DFT results

With RPBE-D3//r²SCAN+rVV10, we obtain for HfCl4 adsorbed on Si(111), with one H on each top Si atom (coverage 0.87 per nm², intact) (remark: not checked against measurements) an adsorption energy (negative if bound) of -0.38 eV. Calculations on SiMe3(NHSiMe3) adsorbed on α-cristobalite SiO2(101) with 2.4 OSiMe3 and 2.4 OH per nm² (coverage 0.61 per nm², intact) with RPBE-D3//r²SCAN+rVV10 (remark: not checked against measurements; one of several forms of this termination) yield an adsorption energy (negative if bound) of -0.58 eV. With rev-vdW-DF2//r²SCAN+rVV10, we obtain for adsorbed atomic Cl on substrate-free monolayer WSe2 (coverage 0.66 per nm²) (remark: not checked against measurements) an adsorption energy (negative if bound) of -1.12 eV and an adsorption energy using one-half the total energy of free Cl2 as the zero of 0.30 eV. Calculations on AlMe2Cl adsorbed on diamond(111), with one H on each top C atom (coverage 1.14 per nm², intact) with RPBE-D3//r²SCAN+rVV10 (remark: not checked against measurements; counts from the monomer, though the vapour can be largely dimers) yield an adsorption energy (negative if bound) of -0.43 eV. With optB88-vdW//rev-vdW-DF2, we obtain for cyclo[C(CHCH3)CHCHCHCH]/NiSi2(111) adsorption system (Si-terminated surface) (remark: the same calculation in rev-vdW-DF2 missed its lab check) an adsorption energy E_ads (negative = bound) of -2.22 eV and an E_f (vs. CH4(g), H2(g)) of 5.99 eV. With HSE06-D3//r²SCAN+rVV10, we obtain for ZnEt2 adsorbed on bare bixbyite In2O3(111) (coverage 0.56 per nm², intact) (remark: not checked against measurements; at best metastable, as a reacted form is lower in r2SCAN+rVV10) an adsorption energy (negative if bound) of -1.45 eV. Calculations on tricarbonyl(1,3-cyclohexadiene)ruthenium adsorbed on bare Co(0001) (coverage 1.19 per nm², intact) with rev-vdW-DF2 (remark: the same calculation in r2SCAN+rVV10 missed its lab check) yield an adsorption energy (negative if bound) of -2.71 eV. With optB88-vdW//rev-vdW-DF2, we obtain for Mo(CO)6 adsorbed on Mo(110) (remark: the same calculation in rev-vdW-DF2 missed its lab check) an adsorption energy E_ads (negative = bound) of -4.40 eV and a formation energy ΔEf with respect to solid molybdenum and gaseous CH4, H2O and H2 of 6.32 eV. Calculations on benzotriazole adsorbed on bare Ge(100), with buckled dimers (p(2×2)) (coverage 0.78 per nm², intact) with RPBE-D3//r²SCAN+rVV10 (remark: the same calculation in r2SCAN+rVV10 missed its lab check) yield an adsorption energy (negative if bound) of -0.99 eV. With RPBE, we obtain for atomic N adsorbed on TiN(111), with a full layer of O in the places of the next N, and H on one O in three (coverage 1.08 per nm²) (remark: not checked against measurements; an idealized termination; a bond of the surface opens) an adsorption energy (negative if bound) of -5.40 eV and an adsorption energy using one-half the total energy of free N2 as the zero of -0.33 eV. Calculations on OH adsorbed on bare Ti(0001) (coverage 0.84 per nm², intact) with vdW-DF2 (remark: the same calculation in r2SCAN+rVV10 missed its lab check; at best metastable, as a reacted form is lower in r2SCAN+rVV10) yield an adsorption energy (negative if bound) of -5.52 eV. Calculations on AlCpI2 adsorbed on Al/Sc-terminated Al3Sc(111) with RPBE//rev-vdW-DF2 (remark: the same calculation in rev-vdW-DF2 missed its lab check) yield an adsorption energy E_ads (negative = bound) of -0.89 eV and a formation energy ΔEf with respect to solid aluminum and gaseous CH4, HI and H2 of 3.73 eV. Calculations on CH2F2 adsorbed on fluorinated α-Al2O3(0001), with 15.3 bridging F per nm² (coverage 0.73 per nm², intact) with ωB97M-V//r²SCAN+rVV10 (remark: not checked against measurements) yield an adsorption energy (negative if bound) of -0.20 eV. Calculations on Al/Ni-terminated NiAl(110) with adsorbed cyclo-CH(CH2CH3)CH2CH2CH2CH2 with r²SCAN+rVV10//rev-vdW-DF2 (remark: the same calculation in rev-vdW-DF2 missed its lab check) yield an adsorption energy E_ads (negative = bound) of -0.58 eV and an E_f (vs. CH4(g), H2(g)) of 4.69 eV. With ωB97M-V//r²SCAN+rVV10, we obtain for SiH2(NEt2)2 adsorbed on bare AlN(10-10) (coverage 0.59 per nm², intact) (remark: not checked against measurements; partly dissociated, with a bond stretched by over 18%) an adsorption energy (negative if bound) of -4.74 eV. Calculations on 2,2,6,6-tetramethyl-3,5-heptanedione (enol) adsorbed on bare Ru(0001) (coverage 0.63 per nm², intact) with vdW-DF2 (remark: the same calculation in r2SCAN+rVV10 missed its lab check) yield an adsorption energy (negative if bound) of -0.65 eV.